Task: estimate the DFT (PBEsol) result for the (101) surface of Ni2TlS2 in I4/mmm, #139 (3.6 Å slab).
Answer: mean distance to the nearest neighbour 2.305 Å, distance between the film's outermost nuclei 2.461 Å and shortest distance between two atoms 2.077 Å

Q: What does DFT (r2SCAN) give for Ti3Ta3Ru4Cu2 in P-3m1, #164 (remark: doubtful: it includes the strain energy of another functional's geometry)?
A: The energy of formation is -0.41 eV/atom.

Task: estimate the DFT (PBEsol) result for the (100) surface of HgIn2 in I4/mmm, #139 (6.8 Å slab).
Answer: mean distance to the nearest neighbour 3.044 Å, distance between the film's outermost nuclei 5.537 Å and shortest distance between two atoms 2.958 Å

Q: What does PBEsol0 give for HgTe in F-43m?
A: The theoretical gap between filled and empty levels is 0.000 eV.

Q: What does PET-OMat-S (machine-learned potential) give for TiNbRu4Al2 in R-3m, #166?
A: The energy of formation is -0.69 eV/atom.

Task: estimate the DFT (PBE) result for a P atom occupying an O lattice site (P_O) in titanium dioxide in P3121, #152 (1 in every 18 substituted).
Answer: theoretical gap between filled and empty levels 0.792 eV

Task: estimate the DFT (r2SCAN) result for the (010) surface of HfZr2N3 in Immm, #71 (4.5 Å slab) (remark: doubtful: it includes the strain energy of another functional's geometry).
Answer: surface energy 1.58 J/m2

Q: What does DFT (PBEsol) give for the (0001) surface of HgSn3 in P63/mmc, #194 (5.5 Å slab) (remark: doubtful)?
A: The density of states within about 0.2 eV of the Fermi level is 0.520 states/eV per atom.

Task: estimate the DFT (r2SCAN) result for ordered BiSeI0.25Br0.75 in Pm, #6.
Answer: density 6.420 g/cm³, mean distance to the nearest neighbour 2.851 Å, lattice constant a 8.470 Å, lattice constant b 4.163 Å, lattice constant c 11.14 Å and β of the conventional cell 90.87 °

Task: estimate the MACE-MPA-0 (machine-learned potential) result for wolframite-type scandium tantalate.
Answer: volume 12.0 Å³/atom

Q: What does DFT (LDA) give for a two-dimensional crystal of NbWS4 in Cm, #8 (1 layer thick)?
A: The work function is 6.17 eV.

Task: estimate the BLYP result for the neutral Ga vacancy (V_Ga) (4-fold site) in GaAlNAs in P3m1, #156 (32-atom supercell).
Answer: density of states within about 0.4 eV of the Fermi level 0.143 states/eV per atom